{"compound": "ruthenium", "space_group": "No. 225", "system": "under hydrostatic tension", "method": "r²SCAN", "remark": "run without spin, though a magnetic state lies lower at the highest stress", "engineering volume strain εV at a direction-averaged linear strain of 0.8% [%]": 2.4, "engineering volume strain εV at a direction-averaged linear strain of 2% [%]": 6.1}
{"compound": "gaseous In(dmae)", "system": "name: (2-dimethylaminoethoxo)indium", "method": "binary-encounter-Bethe (BEB) theory on G0W0 levels//ωB97X-D3(BJ)", "remark": "this method missed its lab check", "maximum total electron ionization cross section σ_max [Å²]": 20.5}
{"compound": "monoclinic ZrO2(-111) hydroxylated to 4.5 bridged OH groups/nm²", "system": "surface Zr atom (bonded to 6 O, and to O of the adsorbate; 1.6 Å below the adsorbate-free surface's top heavy atom; one of 2 alike) beside intact adsorbed Si(nPr)(OMe)3, areal coverage of 0.75 per square nanometer", "method": "r²SCAN on r²SCAN+rVV10 geometries", "remark": "a bond of the surface opens", "ground-state Bader charge of Zr [e]": 2.66, "QTAIM charge of Zr in the presence of the core hole, including the hole's charge [e]": 2.72, "range of initial-state Zr 3d5/2 core-level shifts among like atoms (max − min) [eV]": 0.28}
{"compound": "amorphous Ga-Zn-O with Ga:Zn = 5:1", "system": "Ga atom (bonded to 4 O; 2.68 Å from the defect) at interstitial H (charge +1; as a hydroxyl; nearest metals Ga at 2.5 Å, Ga at 2.6 Å, Ga at 2.6 Å, Ga at 2.7 Å and Ga at 3.3 Å)", "method": "LAK on r²SCAN geometries", "remark": "such values missed their lab check; a learned potential made the glass; includes a lasting rearrangement of the glass", "⁷¹Ga quadrupole coupling C_Q (eQV_zz/h) [MHz]": 19.4}
{"compound": "Mo solutes at the symmetric Σ3 (111)[1-10] tilt boundary in bcc W", "system": "sitting substitutionally on W positions, solute excess counted as 2.87 solute atoms per nm²", "method": "PBEsol + Landauer transport", "remark": "the same calculation in r2SCAN missed its lab check on pure metals' clean boundaries; may not be converged", "additional specific resistance due to the solute [fΩ m²]": 0, "specific resistance (resistance × area) [fΩ m²]": 1.41, "mean probability of electron backscattering at the interface [%]": 56.8, "Landauer conductance per unit area [×10¹⁵ S/m²]": 0.4019}
{"compound": "bixbyite In2O3", "space_group": "Ia-3", "system": "Ga on In's site next to interstitial O, in its lowest form at each charge", "method": "r²SCAN", "remark": "not checked against measurements", "lowest eigenvalue of the elastic dipole tensor in charge state 0 (positive for lattice expansion) [eV]": -3.7, "intermediate eigenvalue of the elastic dipole tensor in charge state 0 (positive for lattice expansion) [eV]": -0.9, "largest principal value of the elastic dipole tensor in charge state 0 (positive for lattice expansion) [eV]": 2.7}
{"compound": "amorphous Ga-Zn-O with Ga:Zn = 2:1", "system": "Zn atom (bonded to 4 O; 2.90 Å from the defect) at interstitial H (charge -1; as a hydroxyl; nearest metals Ga at 2.3 Å, Zn at 2.4 Å, Ga at 2.5 Å, Ga at 2.5 Å and Zn at 2.7 Å)", "method": "LAK on r²SCAN geometries", "remark": "such values missed their lab check; a learned potential made the glass; metals trap two of the electrons; includes a lasting rearrangement of the glass", "QCC C_Q for Zn-67 [MHz]": -30.1}
{"compound": "an O vacancy near the interface of amorphous La2O3 on amorphous HfO2", "system": "4.5 Å into the amorphous La2O3 from interface 2, at a site bonded to 4 La", "method": "HSE06", "remark": "one site in one model", "net spin moment of the cell at charge +1 [μB]": 1, "nearest La–La spacing across the vacancy for q = +1 [Å]": 3.88, "Hirshfeld spin population of the most spin-polarized atom, La, charge state +1 [μB]": 0.23}
{"compound": "the gas-phase dissociation NbF5(AsH3) → NbF4(AsH3) + F", "method": "CCSD(T)//ωB97X-D3(BJ)", "remark": "not checked against measurements", "bond dissociation energy at 0 K [eV]": 5.37}
{"compound": "wurtzite AlN", "space_group": "P63mc", "system": "Ti on Al's site next to interstitial H, net spin 0 μB at charge +2 and 1 μB at charge +1, in a metastable form at charge +1", "method": "HSE06 + one-dimensional multiphonon theory", "remark": "one charge is never the lowest (negative U); the pair isn't bound at some charges; from an extrapolated curve; other routes probably dominate; depends on where the coupling is taken; such values missed their lab check badly, and real capture can be far faster", "direct multiphonon-emission cross section for conduction-band electron capture at 300 K, q = +2 [cm²]": 5.5e-19, "direct multiphonon-emission cross section for conduction-band electron capture at 150 K, q = +2 [cm²]": 6.2e-19, "direct multiphonon-emission cross section for conduction-band electron capture at 450 K, q = +2 [cm²]": 1e-18, "electron capture coefficient Cn at 300 K by direct multiphonon capture, initial charge state +2 [cm³/s]": 1.2e-11, "local Arrhenius activation energy of the electron-capture cross-section σn at about 300 K, trap charge +2 before capture [eV]": 0.02}
{"compound": "amorphous Ga-Zn oxide (Ga:Zn = 1:5)", "system": "Ga atom (bonded to 4 O at 1.79 to 1.88 Å) (the lower in coupling of 2 such), defect-free, quenched sample 5", "method": "r²SCAN", "remark": "such values missed their lab check; a learned potential made the glass", "⁷¹Ga quadrupole coupling C_Q (eQV_zz/h) [MHz]": -13.4, "quadrupolar asymmetry": 0.35}
{"compound": "amorphous Ga-Zn-O with Ga:Zn = 1:2", "system": "O atom (neighbours Ga at 1.81 Å (which has 4 O), Zn at 1.93 Å (4 O), Ga at 2.21 Å (5 O); 2.85 Å from the defect) at interstitial H (charge -1; as H on metal; nearest metals Zn at 1.6 Å, Zn at 1.7 Å, Ga at 2.7 Å, Zn at 3.0 Å and Ga at 3.5 Å)", "method": "r²SCAN", "remark": "not checked against measurements; a learned potential made the glass; usually not the lowest form at this charge; includes a lasting rearrangement of the glass; without the cell's charged background, about 0.2 eV higher per unit of positive charge; with the core hole its sign may differ", "initial-state O 1s core-level binding energy shift relative to the O average in the defect-free film [eV]": -0.73, "initial-state chemical shift of the O 1s XPS binding energy from the same atom's defect-free value [eV]": -1.12}